SnSiO4 (#65), V_Sn^0 center, under +2% of biaxial strain in the (001) plane ({001} on the underlying tetragonal axes), 24-atom cell, from the pure elements | r2SCAN (remark: doubtful: it includes the strain energy of another functional's geometry) | ΔEf 10.66 eV
rutile vanadium dioxide (001) (#136), 7.1 Å film | RPBE | DOS near EF (about ±0.2 eV) 0.439 states/eV per atom | spin polarisation near the Fermi level 98.16 % | maximum local spin moment 1.036 μB
Co2NiSi6 (10-10) (#164), 6.6 Å film | MACE-MPA-0 (machine-learned potential) | surface energy per unit area 1.62 J m⁻²
cotunnite-type calcium hydride | HSE06@PBE | theoretical band gap Eg 4.19 eV
FeB-type TiSi (Pnma), (010) surface, 3.6 Å film | PBEsol | DOS near EF (about ±0.2 eV) 0.876 states/eV per atom
SnGe2Si3N8 (#6) | r2SCAN | Hill-averaged shear modulus GH 87.25 GPa | Hill-averaged Young's modulus 224.3 GPa
In4PSb3 (#25) | PBE | atomic volume 34.0 Å3/atom
Sc2Pt3Si2 (010) (#55), 8.7 Å film | PBEsol | E_vac − EF 3.81 eV
Mo3ReSe8 (#25) | r2SCAN | DOS near EF (about ±0.4 eV) 0.219 states/eV per atom
InAlP2 (#115) | PBEsol | heat of formation -0.38 eV per atom
Mg2SnSiO6 (#146), Ga_Sn center, 1 in 4 | r2SCAN | net μ_spin per cell 1 μB | maximum local spin moment 0.107 μB
AgSe (#216) | r²SCAN+D3(BJ) | DOS near EF (about ±0.2 eV) 0.866 states/eV per atom | average band velocity magnitude at EF 5.188 10⁵ m/s